fluorinated bixbyite Y<sub>2</sub>O<sub>3</sub>(111), F areal density 3.1 × 10¹⁴ cm⁻², reaction Y* + 3 F* + Hacac(g) → Y vacancy + YF2(acac)(g) + HF(g) at a top Y atom (originally bonded to 3 O and 3 F), 1.94 nm² supercell
functional: HSE06-D3(BJ)//r2SCAN+rVV10
remark: r2SCAN+rVV10 missed its lab check on which materials etch
energy change of the overall reaction per etched atom: 7.68 eV

the gas-phase reaction Pb(OtBu)4 → Pb(OH)(OtBu)3 + Me2C=CH2
functional: transition-state theory on r2SCAN-D4//ωB97M-V
remark: not checked against measurements
log10[k∞(200 °C)/s⁻¹]: -8.7
log10[k∞(300 °C)/s⁻¹]: -4.6
log10[k∞(400 °C)/s⁻¹]: -1.7

adsorbed CH<sub>3</sub>Br on Mo(321)
functional: detailed balance with unit sticking on optB88-vdW//rev-vdW-DF2
remark: the same calculation in rev-vdW-DF2 missed its lab check on binding energies
log10 of the rate constant for desorption in s⁻¹ at 200 °C: 4.4
log10 of the rate constant for desorption in s⁻¹ at 300 °C: 6.1
log10 of the rate constant for desorption in s⁻¹ at 400 °C: 7.4

gas-phase reaction ZnEtCl → ZnHCl + C2H4
functional: transition-state theory on r2SCAN-D4//PBE0-D3(BJ)
remark: not checked against measurements
log10[k∞(200 °C)/s⁻¹]: -10.0
log10[k∞(300 °C)/s⁻¹]: -5.9
log10[k∞(400 °C)/s⁻¹]: -3.1

isolated system of two neutral cadmium atoms, lowest state found, φ defined by V(r) = (Z_1Z_2e²/4πε_0r)φ(r)
functional: scalar-relativistic r2SCAN
remark: not checked against measurements
screening function Φ(R = 1.4 Å): 0.00212
screening function Φ(R = 1.5 Å): 0.00150
screening function Φ(R = 1.6 Å): 0.00106
screening function Φ(R = 1.8 Å): 0.000527
screening function Φ(R = 2 Å): 0.000261
screening function Φ(R = 2.2 Å): 0.000126

hafnon (HfSiO<sub>4</sub>), ruthenium dopant on a hafnium site (Ru<sub>Hf</sub>), chemical potentials referenced to the elemental phases
functional: HSE
remark: a hybrid suits this metal reservoir poorly; not checked against measurements
ΔH<sub>f</sub> (E<sub>F</sub> = E<sub>VBM</sub> + E<sub>g</sub>/2): 10.05 eV
preferred defect charge q with the electron chemical potential at mid-gap: -1 e
formation energy in the +2 charge state with the Fermi level at the valence band maximum: 9.00 eV
formation energy in the +1 charge state with the Fermi level at the valence band maximum: 9.39 eV
formation energy in the 0 charge state with the Fermi level at the valence band maximum: 10.78 eV
formation energy in the -1 charge state with the Fermi level at the valence band maximum: 13.66 eV

surface reaction cyclo[CH(SiI)CHCHCHCH]* → cyclo[CH(Si)CHCHCHCH]* + I* over the Si-terminated (10-12) plane of NbSi<sub>2</sub>
functional: harmonic transition-state theory on RPBE//rev-vdW-DF2
log10 of the rate constant of the forward reaction in s⁻¹ at 200 °C: 12.5
log10 of the rate constant of the forward reaction in s⁻¹ at 300 °C: 12.9
log10 of the rate constant of the forward reaction in s⁻¹ at 400 °C: 13.1
log10(k<sub>rev</sub>/s⁻¹) at 300 °C, per site at unit coverages: 5.9

product complex for the gas-phase ligand-exchange reaction SnCl<sub>2</sub> + AlH<sub>3</sub> → SnHCl + AlH<sub>2</sub>Cl, calculated as a singlet
functional: ωB97X-D3(BJ)
MBO of the extra Cl–Al bond between the two reactants: 0.75
total Hirshfeld charge of the reactant 1 fragment: 0.00 e

4H-SiC, fluorine-phosphorus pair (F<sub>C</sub>–P<sub>Si</sub>), 4H polytype, charge +2, on the C site with 4 Si at 1.89 Å and the Si site with 4 C at 1.89 to 1.90 Å, atom: C with 1 P at 1.87 Å and 3 Si at 1.90 to 1.91 Å, 1.9 Å from the defect
functional: r2SCAN ΔSCF
remark: such values missed their lab check
C 1s core-level shift relative to the same site in the perfect crystal: 1.26 eV
C 1s core-level shift with respect to the site-averaged pristine bulk value: 1.29 eV
C 1s initial-state CLS vs. the equivalent site in defect-free bulk: 1.43 eV
final-state contribution to the C 1s core-level shift relative to the same site in the perfect crystal: -0.17 eV

amorphous indium-zinc oxide (1:2 In:Zn), O atom (bonded to 3 In and 1 Zn at 2.05 to 2.20 Å), defect-free, melt-quenched sample 2
functional: r2SCAN with semicore states
remark: such values missed their lab check; a learned potential made the glass
C_Q(¹⁷O): 2.22 MHz

gas-phase dissociative electron attachment e⁻ + TiCp(OH) → TiCp⁻ + OH
functional: B2GP-PLYP-D3(BJ)//ωB97X-D3(BJ)
remark: not checked against measurements; a ground state's spin is unsure
reaction threshold energy from thermochemistry at 0 K: 5.09 eV

bare C54-TiSi2(001), surface Si atom (bonded to 2 Si and 4 Ti; 0.1 Å below the surface's top heavy atom; one of 16 alike)
functional: r2SCAN+rVV10
remark: the thin slab distorts; the surface is metastable, as it has a lower form
length of the shortest silicon–silicon bond: 2.43 Å
max. Si-Si bond distance: 2.51 Å
d<sub>min</sub>(Si–Ti): 2.58 Å
longest Si-Ti bond distance: 2.86 Å

m-HfO<sub>2</sub>, nitrogen-hydrogen pair (N<sub>O</sub>–H<sub>i</sub>), oxygen site having 3 hafnium neighbours, mean distance 2.08 Å, excess of spin-up over spin-down worth 1 μB at charge +1 and 0 μB at charge 0
functional: r²SCAN
remark: one charge is never the lowest (negative U); such barriers missed their lab check, and real ones can be far lower
classical e⁻ capture barrier (CCD curve crossing, q<sub>initial</sub> = +1): 1.47 eV

thermal ALD of Rh on Rh(111) using Rh(CH<sub>2</sub>CHCH<sub>2</sub>)<sub>3</sub> and N<sub>2</sub>H<sub>4</sub>, doses: 10 Pa for 2 s then 100 Pa for 10 s, with 5 s purges
functional: a mean-field microkinetic model on optB88-vdW//rev-vdW-DF2 (worse than guessing on published processes)
remark: this model missed its lab check; the model has no sink for the precursor's carbon, so any that stays limits growth; self-limited growth
net Rh gain per ALD cycle at a substrate temperature of 300 °C: 1.4 atoms/nm²
net Rh gain per ALD cycle at a substrate temperature of 400 °C: 1.5 atoms/nm²

amorphous InGaZnO4, O atom (bonded to 2 In, 1 Ga and 1 Zn; 3.34 Å from the defect) at an O vacancy (charge +2; the missing O was bonded to 3 In and 1 Ga; nearest metals In at 2.2 Å, Ga at 2.2 Å, In at 2.4 Å, In at 2.9 Å and Zn at 3.5 Å)
functional: r²SCAN
remark: such values missed their lab check; a learned potential made the glass
C_Q(¹⁷O): -2.15 MHz
η (EFG): 0.62

180° polarization domain wall with (100) as its wall plane in ferroelectric tetragonal Pb<sub>0.833</sub>Ca<sub>0.167</sub>TiO<sub>3</sub>, one randomly disordered 180-site structure
functional: PBEsol on r2SCAN+rVV10 geometries
remark: not checked against measurements
wall energy: 220 mJ/m²
mean areal energy barrier for flat-wall motion over one step: 175 mJ/m²

otherwise H-covered Si(001)-2×1, reaction Si3H8(g) → Si2H5* + SiH3* (dissociative adsorption; Si2H5 goes to the Ge atom and SiH3 to the Si atom) at the two atoms of one dimer (bare Si and bare Ge), 2.36 nm² cell
functional: HSE06-D3(BJ)//r2SCAN+rVV10
remark: not checked against measurements
ΔE<sub>ads</sub> before reaction (negative if bound): -0.82 eV
overall reaction energy, from the separated reactants to the product: -2.79 eV

α-Al<sub>2</sub>O<sub>3</sub> (R-3c), yttrium dopant on an aluminum site (Y<sub>Al</sub>), growth conditions chosen to minimise the dopant's formation energy, chemical potentials of -1.83 eV (Y) and -0.02 eV (Al) referenced to the elements
functional: r2SCAN with HSE06 band edges
remark: not checked against measurements
formation energy in the 0 charge state with the Fermi level at the valence band maximum: 2.95 eV
formation energy in the -1 charge state with the Fermi level at the valence band maximum: 11.46 eV
formation energy in the -2 charge state with the Fermi level at the valence band maximum: 19.67 eV
ΔH<sub>f</sub> (E<sub>F</sub> = E<sub>VBM</sub> + E<sub>g</sub>/2): 2.95 eV

the gas-phase dissociative electron attachment e⁻ + Htfac → CF3C(OH)CHC(O)CH2 + H⁻, parent molecule: trifluoroacetylacetone (enol)
functional: r2SCAN-D4//ωB97X-D3(BJ)
remark: not checked against measurements
reaction threshold energy from thermochemistry at 0 K: 3.16 eV

the reactant complex of the gas-phase reaction Si(CH3)3(N(CH3)2) + cyclo[OSiH2OSiH2OSiH2] → Si(CH3)3(OSiH2OSiH2OSiH2N(CH3)2), singlet; second reactant: a molecular model of a siloxane ring of three Si; surface modeled: silica
functional: r2SCAN-D4//ωB97X-D3(BJ)
remark: not checked against measurements
enthalpy at 298 K with respect to the infinitely separated reactants: -20.9 kJ/mol

pair of neutral Ar and Cd atoms in vacuum, lowest potential curve found, separated-atom asymptote set to zero
functional: scalar-relativistic CCSD(T)
remark: not checked against measurements
interatomic potential energy U(r) at r = 0.8 Å: 326.8 eV
interatomic potential energy U(r) at r = 0.9 Å: 203.7 eV
interatomic potential energy U(r) at r = 1 Å: 132.7 eV
interatomic potential energy U(r) at r = 1.1 Å: 89.38 eV
interatomic potential energy U(r) at r = 1.2 Å: 61.36 eV
interatomic potential energy U(r) at r = 1.3 Å: 42.52 eV

m-ZrO<sub>2</sub>, tellurium dopant on an oxygen site (Te<sub>O</sub>), 3-fold Zr-coordinated O site, mean distance 2.09 Å, total magnetic moment 0 μB for q = +2 and 1 μB for q = +1, metastable configuration for q = +1
functional: r²SCAN
remark: it has rearranged away from the named sites; one charge is never the lowest (negative U); the host also self-traps holes; such barriers missed their lab check, and real ones can be far lower
classical hole capture barrier at charge +1 from the configuration coordinate diagram: 0.37 eV
non-radiative hole-capture barrier by Marcus theory, starting from charge state +1: 0.25 eV

formation of cyclo[CH<sub>2</sub>CH<sub>2</sub>CHCHCH]* and H* from cyclo[CH<sub>2</sub>CH<sub>2</sub>CH<sub>2</sub>CHCH]* on the Al<sub>3</sub>Sc(111) facet with Al/Sc termination
functional: RPBE//rev-vdW-DF2
E<sub>TS</sub> relative to the gas-phase reactant: 0.91 eV

amorphous Ta2O5 with 4.7 OH per nm², reaction O-H* + Hf(NO3)4 → O-Hf(NO3)3* + HNO3, 1.27 nm² cell, gas at 10 Pa
functional: transition-state theory on ωB97M-V//r2SCAN+rVV10
remark: r2SCAN+rVV10 missed its lab check on sticking probabilities; one patch of a glass that a learned potential made; the saddle may be that of another motion; the slab has a lower form
common logarithm of the net per-site reaction rate in s⁻¹ at 150 °C, competition from other reactions ignored: -3.1
common logarithm of the net per-site reaction rate in s⁻¹ at 250 °C, competition from other reactions ignored: 0.1
common logarithm of the net per-site reaction rate in s⁻¹ at 350 °C, competition from other reactions ignored: 2.3
common logarithm of the net per-site reaction rate in s⁻¹ at 450 °C, competition from other reactions ignored: 3.6